According to DFT (r2SCAN), Pr$_{2}$ZnSb$_{4}$ in P-4m2, #115 has a shear modulus of 30 GPa and a Young's modulus of 77 GPa.